Computed values

Formula & System & Functional & Remark & Result \\
\hline
gaseous GePhCl3⁻ & doublet, anion of: trichloro(phenyl)germane & ωB97X-D3(BJ) & - & widest Cl–Ge–Cl angle 153 ° \\
transfer of one N(CH3)2 ligand from adsorbed Al(N(CH3)2)2Cl to the Al/Ni-terminated NiAl(110) surface to leave adsorbed Al(N(CH3)2)Cl & - & RPBE//rev-vdW-DF2 & close to its periodic image, so may depend on the cell's size & reaction barrier measured from the adsorbed reactant 0.77 eV; apparent activation energy relative to the gas-phase reactant -0.27 eV \\